DFT results

Crystal  Symmetry  System  Method  Temperature coefficient of the phonon-limited resistivity at room temperature (r2SCAN, with any spin-orbit correction) [% per K]
cubic Mg2PtCu  Fm-3m, no. 225  spin-orbit: if heavy  Ziman's formula (on r²SCAN's electron-phonon coupling, with PBEsol's spin-orbit correction)  0.350
NaCl-type thorium monophosphide  -  spin-orbit: if heavy  Ziman's formula (on r²SCAN's electron-phonon coupling, with PBEsol's spin-orbit correction)  0.365